Li₂AgSn in F4̄3m, cubic (after r2SCAN structural relaxation) was studied in LAK + Boltzmann transport with a constant mean free path (remark: the same calculation in r2SCAN missed its lab check), where its ordinary RH at 295 K (low-field limit, negative if electron-like) equals 2.44 ×10⁻¹⁰ m³/C. Cs3Cu8Se6 in C2/m (r2SCAN structure, axes b < c < a) was studied in LAK + Boltzmann transport with a constant mean free path (remark: the same calculation in r2SCAN missed its lab check; the mean Hall coefficient's sign depends on the scattering that is assumed; so anisotropic that a polycrystal's value can lie far from the mean; numerically unsure, as it hardly conducts in one direction), where its directional mean of the ordinary Hall coefficient for ωcτ ≪ 1 at 295 K (RH < 0 for electrons) equals 0.764 ×10⁻¹⁰ m³/C. Within PBEsol + Boltzmann transport with a constant mean free path, BaPd₂P₄ in I4/mmm, tetragonal (after r2SCAN structural relaxation) (remark: the same calculation in r2SCAN missed its lab check) is found to have an ordinary Hall coefficient R0 at 295 K in a weak field parallel to a (negative for electron-like carriers) of 7.69 ×10⁻¹⁰ m³/C, an ordinary weak-field Hall coefficient at 295 K with the field along the c axis (negative for electron-like carriers) of 14.3 ×10⁻¹⁰ m³/C and a directional mean of the ordinary Hall coefficient for ωcτ ≪ 1 at 295 K (RH < 0 for electrons) of 9.90 ×10⁻¹⁰ m³/C. Sr₂Pt₂Cd in Immm, orthorhombic (structure optimized with r2SCAN, axes chosen so that c > b > a) was studied in PBEsol + Boltzmann transport with a constant mean free path (remark: the same calculation in r2SCAN missed its lab check; a component's sign depends on the scattering that is assumed), where its ordinary Hall coefficient R0 at 295 K in a weak field parallel to a (negative for electron-like carriers) equals -0.045 ×10⁻¹⁰ m³/C, its low-field Hall coefficient R0 for H ∥ b at T = 295 K equals -0.971 ×10⁻¹⁰ m³/C, its ordinary weak-field Hall coefficient at 295 K with the field along the c axis (negative for electron-like carriers) equals -0.630 ×10⁻¹⁰ m³/C and its directional mean of the ordinary Hall coefficient for ωcτ ≪ 1 at 295 K (RH < 0 for electrons) equals -0.549 ×10⁻¹⁰ m³/C. Within HSE06 + Boltzmann transport with a constant mean free path, hexagonal HfRuP (after r2SCAN structural relaxation) (remark: the same calculation in r2SCAN missed its lab check; a component's sign depends on the scattering that is assumed; so anisotropic that a polycrystal's value can lie far from the mean) is found to have an ordinary Hall coefficient R0 at 295 K in a weak field parallel to a (negative for electron-like carriers) of 1.02 ×10⁻¹⁰ m³/C, an ordinary weak-field Hall coefficient at 295 K with the field along the c axis (negative for electron-like carriers) of 11.8 ×10⁻¹⁰ m³/C and a directional mean of the ordinary Hall coefficient for ωcτ ≪ 1 at 295 K (RH < 0 for electrons) of 4.63 ×10⁻¹⁰ m³/C. Within PBEsol + Boltzmann transport with electron-phonon scattering, CsCl-type LuPd in Pm3̄m, cubic (remark: the same calculation in r2SCAN missed its lab check on Hall coefficients for a constant mean free path; the phonons aren't converged) is found to have an ordinary RH at 295 K (low-field limit, negative if electron-like) of -0.814 ×10⁻¹⁰ m³/C and a 295 K carrier Hall mobility (phonon scattering only) of 10 cm2/V·s. Within r²SCAN with spin–orbit coupling + Boltzmann transport with a constant mean free path, LaPtSn in P-62m (r2SCAN structure) (remark: the same calculation in r2SCAN missed its lab check; the mean Hall coefficient's sign depends on the scattering that is assumed; so anisotropic that a polycrystal's value can lie far from the mean) is found to have an ordinary Hall coefficient R0 at 295 K in a weak field parallel to a (negative for electron-like carriers) of -2.79 ×10⁻¹⁰ m³/C, an ordinary weak-field Hall coefficient at 295 K with the field along the c axis (negative for electron-like carriers) of -14.8 ×10⁻¹⁰ m³/C and a directional mean of the ordinary Hall coefficient for ωcτ ≪ 1 at 295 K (RH < 0 for electrons) of -6.79 ×10⁻¹⁰ m³/C. FeSi-type ZrSb (after r2SCAN structural relaxation) was studied in HSE06 + Boltzmann transport with a constant relaxation time (remark: the same calculation in r2SCAN missed its lab check on Hall coefficients for a constant mean free path; the mean Hall coefficient's sign depends on the scattering that is assumed), where its ordinary RH at 295 K (low-field limit, negative if electron-like) equals -0.361 ×10⁻¹⁰ m³/C.